a shorted capacitor of polar (Pca21) Hf0.5Zr0.5O2 (001) between W(110) electrodes, 8 cation planes thick, ordered alloy, bcc W strained to fit the film, single domain, polarization counted from cubic fluorite, with Sn in place of all the outermost cations at its top interface
functional: PBEsol on r2SCAN+rVV10 geometries
remark: not checked against measurements; an interface reacted
difference in electron barrier height averaged over both contacts (upward minus downward polarisation): -0.09 eV
up-polarity energy with respect to down polarity: -0.68 J/m²

a shorted capacitor of wurtzite Al0.67Sc0.33N (0001) between Mo(110) electrodes, 8 cation planes thick, ordered alloy with zigzag chains of the rarer cation, bcc Mo strained to fit the film, abrupt single-domain model, with W in place of the metal of the electrode's first plane at its top interface
functional: PBEsol on r2SCAN+rVV10 geometries
remark: not checked against measurements
difference in electron barrier height averaged over both contacts (upward minus downward polarisation): 0.06 eV
up-polarity energy with respect to down polarity: -0.22 J/m²